DFT results

Formula; Symmetry; Case; Method; Computed band gap [eV]
NiNb2S4Se2; C2/m; -; HSE03; 0.00
MgLaY; -; thin (100)-oriented layer, approx. thickness 8 Å, In instead of the outermost Mg; HSE12s+SOC; 0.00